Simulation summary

According to PBEsol, Sr2MgH6 (P-3m1) (under uniaxial strain of +2% in the [11-20] direction) (remark: doubtful) has an electron effective mass of 0.40 m_e. According to MACE-MPA-0 (machine-learned potential), WFe3Ni4 (I4/mmm) has a bulk modulus of 214 GPa. According to PET-MAD-S 1.6 (machine-learned potential), ZnAl2GeN4 (I-42m) has an elastic constant C44 of 174.4 GPa, a Poisson's ratio (Hill average) of 0.244, a longitudinal speed of sound in a polycrystal of 8.635 km/s, a transverse speed of sound in a polycrystal of 5.025 km/s and an elastic Debye temperature of 749.5 K. At the r2SCAN level, Hg6S2SeTe3 (P3m1) (remark: doubtful) shows a lattice constant c of 21.95 Å. At the PBEsol level, sodium metaantimonate (NaSbO3) (Cmcm) shows a formation energy of -1.6 eV/atom. At the r²SCAN+D3(BJ) level, C10H6As4Te4 (Fmmm) shows an electron effective mass of 0.73 m_e. According to SevenNet-l3i5+D3(BJ) (machine-learned potential), Rb5RhSeO2 (P4/mmm) has a lowest optical phonon at the zone centre (negative if imaginary) of 10.71 cm⁻¹. At the MS0 level, CrGa (Pm-3m) (under uniaxial strain of -0.8% in the [111] direction) shows a density of states within about 0.4 eV of the Fermi level of 0.441 states/eV per atom and a largest spin moment on one atom of 3.433 μB. At the r2SCAN level, CrN (P-6m2) shows a density of 6.856 g/cm³, a mean distance to the nearest neighbour of 2.013 Å, a lattice constant a of 2.671 Å, a lattice constant c of 2.588 Å and a shortest distance from Cr to another atom of 2.013 Å. In experiments on CrN (fcc, Fm-3m), the density is 6.14 g/cm³. At the MACE-MPA-0 (machine-learned potential) level, In3PbBi (P2_1/m) (remark: doubtful) shows a lowest optical phonon at the zone centre (negative if imaginary) of 16.69 cm⁻¹. At the r²SCAN+D3(BJ)-ATM level, C3H8ClNO4 (P2_1/c) (under an applied pressure of 1 GPa) shows a calculated smallest direct gap of 7.126 eV. According to r2SCAN, Ca3Cu2Be2P4 (P-3m1) has an elastic constant C33 of 134.7 GPa, an elastic constant C44 of 49.90 GPa, a Poisson's ratio (Hill average) of 0.219, a longitudinal speed of sound in a polycrystal of 6.900 km/s, a transverse speed of sound in a polycrystal of 4.139 km/s and an elastic Debye temperature of 524.9 K. According to GAM, TaNb2W4Ti (R-3m) has a formation energy of 0.0 eV/atom. At the HSE06 level, Pb2SeS3 (Pmc2_1) shows an onset of strong absorption (10 per μm) of 1.726 eV, a reflectance at 589 nm of 35.49 %, a refractive index at 589 nm of 3.770, an extinction coefficient at 589 nm of 0.789, a refractive index at 193 nm of 1.456 and an extinction coefficient at 193 nm of 2.118. At the PBEsol level, Zn2Fe3Ge (R-3m) (120° spin configuration) shows a density of states within about 0.2 eV of the Fermi level of 1.146 states/eV per atom, a largest spin moment on one atom of 1.592 μB and an energy relative to the parallel start of 206.3 meV per Fe atom. According to r²SCAN+rVV10, Ti4Te5S3 (Cm) (remark: doubtful: it includes the strain energy of another functional's geometry) has a formation energy of -1.1 eV/atom. According to r²SCAN+D3(BJ), Ca7Bi3O2 (I4/mmm) has a density of states within about 0.4 eV of the Fermi level of 0.388 states/eV per atom. At the PBEsol level, disilver oxide (Ag2O) (Pnma) shows a density of 9.282 g/cm³, a mean distance to the nearest neighbour of 2.285 Å, a lattice constant b of 3.001 Å, a lattice constant c of 7.926 Å and a mean distance from the Ag site to its first shell of neighbours of 2.431 Å. In the lab, Ag2O (cubic, Pn-3m) shows a density of 7.143 g/cm³ (289.8 K). According to HSE06, Mg5Cd (Amm2) (in the Mg5In lattice) has a density of states within about 0.2 eV of the Fermi level of 0.307 states/eV per atom. At the mBEEF level, Au4SnGeSb2 (Imma) (ordered Imma structure with 62% unlike-atom pairs) (remark: doubtful: it includes the strain energy of another functional's geometry) shows a formation energy of -0.1 eV/atom. According to r2SCAN, Rb4CuAgP2 (C2/m) (ordered C2/m structure with 33% unlike-atom pairs) has a volume of 30 Å³/atom. At the PET-OMat-S (machine-learned potential) level, Ti4AlGa (Cmmm) (remark: without LO-TO splitting) shows a highest zone-center phonon of 332 cm-1. At the r2SCAN level, KNa2P (Pmmn) (remark: doubtful) shows a hole mass (harmonic mean over directions) of 0.483 m_e. At the r2SCAN level, PdNiIn2Bi (P3m1) shows a lattice constant a of 4.487 Å, a lattice constant c of 5.930 Å, a density of 9.698 g/cm³, a mean distance to the nearest neighbour of 2.770 Å, a shortest distance from In to its first shell of neighbours of 2.745 Å and a longest distance from In to its first shell of neighbours of 3.256 Å.